First-principles data

Formula  Space group  Functional  Absorption of a small sphere in water (400 to 700 nm) [μm²/μm³]  Absorption of a small sphere in water (700 to 1350 nm) [μm²/μm³]
orthorhombic Mg-Ir-Zn compound Mg₆Ir₅Zn  No. 65  r²SCAN  22  4.0
cubic Nb-Co-Ni compound NbCo₄Ni  No. 216  r²SCAN  11  3.7
YMg2Cu4  I4/mmm  r²SCAN  19  3.7
La8Sb3Te4Se  R-3m  r2SCAN+rVV10  11  19
tetragonal Co-Cu compound Co₈Cu  No. 139  r²SCAN  15  3.6
tetragonal lanthanum zinc germanide (La₂Zn₇Ge)  No. 115  r²SCAN  16  6.0
monoclinic zirconium copper silicide (ZrCu₃Si₂)  No. 12  r²SCAN  13  6.1
tetragonal Fe-Ni-Ir compound Fe₂NiIr  No. 139  r²SCAN  7.6  2.8
monoclinic Ag-Au compound Ag₅Au₆  No. 12  r²SCAN  33  1.6
InTi3S6  R-3  r²SCAN  16  5.4
rhombohedral Au-Sn-Bi compound Au₂SnBi  No. 166  r²SCAN  6.8  1.8
trigonal titanium oxide (Ti₆O)  No. 162  r²SCAN  13  3.9
orthorhombic Rh₂GeSb  No. 31  r²SCAN  12  3.1
tetragonal calcium scandium platinum silicide (Ca₂ScPt₄Si₃)  No. 115  r²SCAN  21  8.1
hexagonal Nb-V-Ir compound NbVIr₆  No. 187  r²SCAN  6.2  2.6
orthorhombic scandium magnesium boride (ScMgB₄)  No. 71  r²SCAN  14  6.2
hexagonal Hf-Ga-Al compound Hf₆Ga₂Al  No. 189  r²SCAN  18  5.8
monoclinic La₆P₂SeS₃  No. 12  r2SCAN+rVV10  12  32
orthorhombic Zr-Ni-Rh compound Zr₃NiRh₂  No. 65  r²SCAN  17  5.7
Y2IrTe  R3m  r2SCAN+rVV10  11  5.1
tetragonal KRh₂SbAs  No. 107  r²SCAN  15  7.1
Rh8InSb2  Immm  r²SCAN  13  3.0
CaRu4B4  P42/nmc  r²SCAN  13  4.3
tetragonal LaRu₂GeP  No. 107  r²SCAN  13  7.2
AuZn5  Cm  r²SCAN  7.2  3.3
tetragonal Ti-Pd-Ag compound TiPd₁₄Ag  No. 123  r²SCAN  14  3.0
Ca2Mg3In  R-3m  r²SCAN  29  3.8
cubic lanthanum scandium oxide (La₃ScO)  No. 221  r2SCAN+rVV10  19  4.5
orthorhombic strontium rhodium boride (Sr₂Rh₅B₄)  No. 69  r²SCAN  19  5.2
hexagonal Sr-Pd-In compound SrPd₄In₆  No. 187  r²SCAN  24  3.4
tetragonal manganese nickel antimonide (MnNi₅Sb)  No. 123  r²SCAN  15  3.4
tetragonal Mn-Ni-Ir compound MnNiIr₂  No. 123  r²SCAN  8.2  3.2